{"compound": "model Mo native-oxide surface (amorphous MoO3, 4.1 OH sites/nm²) with respect to amorphous SiO2 (4.1 OH sites/nm²)", "system": "initial uptake of tricarbonyl(trimethylenemethane)ruthenium with no inhibitor, precursor partial pressure 10 Pa", "method": "transition-state theory on rev-vdW-DF2//r2SCAN+rVV10 (no better than guessing on published processes)", "remark": "this method missed its lab check on sticking probabilities; first steps on ideal surfaces, not a film's selectivity; one patch of a glass that a learned potential made; the limits are for a further step that takes 1 s or no time; the reference surface relaxed to a lower form; the slab has a lower form; this approach missed its lab check on selectivity; uptake on oxidised Mo may be too low", "lower limit of log10 of the uptake rate on oxidised Mo over that on SiO2 (250 °C)": -0.1, "lower limit of log10 of the uptake rate on oxidised Mo over that on SiO2 (350 °C)": -2.0, "upper limit of log10 of the uptake rate on oxidised Mo over that on SiO2 (250 °C)": 4.0, "upper limit of log10 of the uptake rate on oxidised Mo over that on SiO2 (350 °C)": 5.6}